## corundum (Al₂O₃), Ca_Al-F_O pair, charge +2, spin 1, about C1 symmetry, nucleus: Al with 6 O at 1.80 to 2.13 Å, 6.47 Å from the atom with the most spin
DFT-HSE06 results
remark: the isotropic part lacks core polarization
aluminum-27 A-tensor principal value closest to zero: -11.8 MHz
aluminum-27 A-tensor principal value ranked second by magnitude: -12.5 MHz
largest-magnitude principal component of A(²⁷Al): -12.9 MHz